Calculated properties

r2SCAN+rVV10 predicts that cation-deficient wurtzite ZnO with 4.17% of cation sites vacant to compensate Ce on 4.17% of cation sites (stress-free, Zn44Ce2O48 SQS supercell, one configuration) has an effective number of nearest neighbors of Zn of 4.0, a d_mean(Zn), bond length of 1.965 Å, an effective number of nearest neighbors of Ce of 5.0, a d_mean(Ce), bond length of 2.239 Å, an effective number of nearest neighbors of O of 3.8 and a d_mean(O), bond length of 1.972 Å. r2SCAN+rVV10 predicts that wz-ZnO with a cation-site Ca concentration of 25% ((0001) film, biaxial strain ε = -2%, one quasi-random cation arrangement in a Zn36Ca12O48 cell) has an effective number of nearest neighbors of Zn of 4.0, a d_mean(Zn), bond length of 1.968 Å, an effective number of nearest neighbors of Ca of 4.0, a d_mean(Ca), bond length of 2.206 Å, an effective number of nearest neighbors of O of 3.7 and a d_mean(O), bond length of 2.001 Å.